With transition-state theory on HSE06-D3(BJ)//r2SCAN+rVV10 with a ωB97M-V cluster correction, we obtain for the etch step (*O)3SiF + Cl(g) → (*O)2SiClF + *O• (Cl• breaking the Si-O back bond, from the Si side) on a-SiO₂ with 4.1 F/nm² (bonded neighbors of one Si in the initial state: F (1.56 Å), O (1.61 Å), O (1.62 Å), O (1.63 Å), lateral cell area 1.45 nm²) (remark: r2SCAN+rVV10 missed its lab check on barriers; one patch of a glass that a learned potential made; one site of one small amorphous model; semilocal DFT tends to lower or remove radicals' barriers; the surface is metastable, as it has a lower form) a log10 of the rate constant of crossing the barrier in s⁻¹ (from the adsorbed state, 25 °C) of -10.5 and a log10 of the rate constant of crossing the barrier in s⁻¹ (from the adsorbed state, 250 °C) of -0.8.